DFT results

CH3CNH on Pt(111) / r2SCAN+rVV10//rev-vdW-DF2 (remark: the same calculation in rev-vdW-DF2 missed its lab check) / formation energy (against CH4(g), NH3(g) and H2(g)): 1.36 eV
S-on-O substitution near the interface between an amorphous HfO2 overlayer and a MoS2 monolayer, 1.4 Å into the amorphous HfO2 from interface 2, at a site bonded to 3 Hf, Fermi level at the VBM of monolayer MoS2, against orthorhombic S8 and O2 molecules / HISS (remark: one site in one model; includes a wider rearrangement of the stack; not checked against measurements) / formation energy (charge +2): -1.38 eV / formation energy (charge +1): 1.56 eV / formation energy (charge 0): 2.39 eV